First-principles data

crystal & method & remark & 4-fold coordinated Sn fraction [%] & 5-fold coordinated Sn fraction [%] & 6-fold coordinated Sn fraction [%] \\
\hline
amorphous gallium tin zinc oxide with Ga:Sn:Zn = 1:2:4 & r²SCAN & a learned potential made the glass; not checked against measurements & 2 & 28 & 71 \\